{"formula": "the reaction Hdmap* → dmap* + H* on Al-terminated NiAl(100)", "case": "Hdmap: 1-dimethylamino-2-propanol, dmap: 1-dimethylamino-2-propoxide", "xc": "RPBE//rev-vdW-DF2", "activation barrier from the adsorbed reactant [eV]": 0.23, "energy of the transition state relative to the gas-phase reactant [eV]": -0.11}